Calculated properties

When CuGaI2Br2 (P-4) is calculated with r2SCAN+rVV10, the net magnetic moment is 0.00 μB/atom.
We ran HSEsol on KAu3S2 (P2_13) and found that its net magnetic moment is 0.00 μB/atom.
We ran hybrid DFT (HSE06) on LiFe(O2)2 (P4_2/n) and found that its net magnetic moment is 0.00 μB/atom.
We ran DFT (PBE) on NaPdPS4 (I4/mcm) and found that its net magnetic moment is 0.00 μB/atom.
We ran DFT (PBE) on Ca4Eu2Mg3 (I4/mcm) and found that its net magnetic moment is 1.73 μB/atom.
We ran r2SCAN+rVV10 on KYBe4N4 (I4/mcm) and found that its net magnetic moment is 0.00 μB/atom.
When Tl2ZnBr4 (P4_2/nnm) is calculated with r2SCAN+rVV10, the net magnetic moment is 0.00 μB/atom.
We ran DFT (r2SCAN) on Sr3Si2O7 (I4/mmm) and found that its net magnetic moment is 0.00 μB/atom.
When Mg3BN3 (P4/mmm) is calculated with DFT (r2SCAN), the net magnetic moment is 0.00 μB/atom.
When HfNiSi2 (P4/nmm) is calculated with DFT (r2SCAN), the net magnetic moment is 0.00 μB/atom.
When LaPtIn (P-62m) is calculated with r2SCAN+rVV10, the net magnetic moment is 0.00 μB/atom.
We ran HSEsol on BaSrAg2P2 (Pmma) and found that its net magnetic moment is 0.00 μB/atom.
We ran DFT (r2SCAN) on Bi4FeS7 (C2/m) and found that its net magnetic moment is 0.00 μB/atom.
We ran r2SCAN+rVV10 on AlSe (R3m) and found that its net magnetic moment is 0.00 μB/atom.
When ZrAu4 (I4/m) is calculated with DFT (PBE), the net magnetic moment is 0.00 μB/atom.
When K2AgFeF6 (Fm-3m) is calculated with DFT (r2SCAN), the net magnetic moment is 0.00 μB/atom.
We ran r2SCAN+D4 on H2Cl2O5 (Cmc2_1) and found that its net magnetic moment is 0.00 μB/atom.
We ran DFT (r2SCAN) on CuZnO2 (Pmma) and found that its net magnetic moment is 0.00 μB/atom.
We ran DFT (r2SCAN) on Fe2VAl (Cmcm) and found that its net magnetic moment is 0.00 μB/atom.
When Na2U3F12 (P3) is calculated with DFT (r2SCAN) (remark: the magnetic order is undecided), the net magnetic moment is 0.47 μB/atom.
When RbScO2 (P6_3/mmc) is calculated with r2SCAN+rVV10, the net magnetic moment is 0.00 μB/atom.
We ran DFT (r2SCAN) on La2TaN2 (P4/nmm) and found that its net magnetic moment is 0.00 μB/atom.
When KCu4S3 (P4/mmm) is calculated with DFT (r2SCAN), the net magnetic moment is 0.00 μB/atom.
When Mg3Cr2Tc3O12 (R3) is calculated with r2SCAN+U, the net magnetic moment is 0.00 μB/atom.
When EuRuGa2 (Cmcm) is calculated with DFT (r2SCAN), the net magnetic moment is 1.72 μB/atom.
We ran DFT (PBE) on B2 RuGa and found that its net magnetic moment is 0.00 μB/atom.
When Ba6Zn5Al2Si7 (P3m1) is calculated with DFT (r2SCAN), the net magnetic moment is 0.00 μB/atom.
When Li3Sc4Pd3 (P4/mmm) is calculated with DFT (PBE), the net magnetic moment is 0.00 μB/atom.
We ran hybrid DFT (HSE06) on AgCd2GaTe4 (I-42m) and found that its net magnetic moment is 0.00 μB/atom.
We ran DFT (r2SCAN) on CuFeF6 (P4_2nm) and found that its net magnetic moment is 0.38 μB/atom.
We ran DFT (r2SCAN) on NaLi2AlH6 (P-1) and found that its net magnetic moment is 0.00 μB/atom.
We ran DFT (r2SCAN) on CaLaReC2 (Pnma) and found that its net magnetic moment is 0.00 μB/atom.